orthorhombic TiCu₂ (Cmcm); r²SCAN; mean atomic volume: 13.1 Å3/atom